According to r2SCAN+rVV10, an isolated N adatom on the fully condensed, siloxane-capped α-quartz SiO2(0001) surface (remark: not checked against measurements; one such structure, met by chance) has a free-atom-referenced adsorption energy once the atom has entered or restructured the surface of -0.168 eV.